## Si(100)-(2×1):H with one H per dimer atom, reaction Si-H* + HfCl4 → Si-HfCl3* + HCl, 1.18 nm² cell
r2SCAN+rVV10 results
final-state (FS) bond length of the new Hf–Si bond: 2.65 Å